hexagonal ScHfSn(11-20) (P6<sub>3</sub>/mmc) was studied in r²SCAN, where its workfunction equals 3.88 eV.

Within r²SCAN+rVV10, monoclinic PdTi<sub>2</sub>Se<sub>4</sub> (C2/m) is found to have a bulk modulus of 80 GPa.